First-principles data

[HISS] RhCr8 (I4/mmm, No. 139), (101) facet, 8.1-Å-thick slab: calculated band gap Eg = 0.00 eV
[HSE06] Zr5CN4 (Immm): calculated band gap Eg = 0.00 eV
[B1WC] TiAgScS4 (Imma, No. 74): calculated band gap Eg = 0.70 eV
[r²SCAN] AgAl (P4/nmm), (100) surface, 4.3 Å film: calculated band gap Eg = 0.00 eV
[HSE06] Al3PtMg3Ge2 (P-62m, No. 189): calculated band gap Eg = 0.00 eV
[HSE06] NiScC2, thin film exposing the (100) face, ≈8 Å thick, Ni → Fe substitution at the outermost Ni sites: calculated band gap Eg = 0.00 eV
[HSE06] ZrNb2Mo2 (Cmcm), (001) surface, 7.0 Å film: calculated band gap Eg = 0.00 eV
[HSE06] La2NSeF (C2/m), (110) surface, 11.4 Å film: calculated band gap Eg = 2.96 eV
[r²SCAN] RuK2Cl4Br2 (I4/mmm, No. 139), (100) facet, 10.4-Å-thick slab: calculated band gap Eg = 0.24 eV
[PBEsol] Ag6Sr2Ba (P6/mmm, No. 191), (10-10) facet, 7.1-Å-thick slab: calculated band gap Eg = 0.00 eV
[HSE06] MoW2Ge3Si3 (I4mm, No. 107): calculated band gap Eg = 0.00 eV
[HSE06] Ga6P5Sb (Cm, No. 8), (010) facet, 17.6-Å-thick slab: calculated band gap Eg = 0.95 eV
[optPBE-vdW] Pb3SSe2 (P21/m, No. 11), (100) facet, 14.8-Å-thick slab: calculated band gap Eg = 0.82 eV
[PBEsol] Ti5Co6Cu (Immm): calculated band gap Eg = 0.00 eV
[GAM] CuPd3Fe (Cmcm, No. 63), (001) facet, 7.7-Å-thick slab: calculated band gap Eg = 0.00 eV
[HSE06] AgMg2BaSi (I4mm, No. 107), (100) facet, 4.5-Å-thick slab: calculated band gap Eg = 0.00 eV
[HSE06] Pd3Al (Pm-3m): calculated band gap Eg = 0.00 eV
[PBEsol] MoEuO4 (I41/a, No. 88): calculated band gap Eg = 0.00 eV
[HSE06] IrFe5 (Cmmm, No. 65): calculated band gap Eg = 0.00 eV
[TASK] ordered Ga0.5Al0.5N (Pna21, No. 33), (010) facet, 12.6-Å-thick slab: calculated band gap Eg = 3.97 eV
[rVV10] Ta2W2O11 (R-3m): calculated band gap Eg = 2.85 eV
[LDA] Ag2BaTe2 (Pnma, No. 62), (010) facet, 9.2-Å-thick slab: calculated band gap Eg = 1.04 eV
[HSE06] NbTi2Sb (P4/mmm, No. 123), (110) facet, 12.2-Å-thick slab: calculated band gap Eg = 0.00 eV
[HSE12s] AlCr2C (R-3m, No. 166), (11-20) facet, 5.6-Å-thick slab: calculated band gap Eg = 0.00 eV [measured: bulk AlCr2C (MAX phase): band gap 0 eV (metallic, no gap)]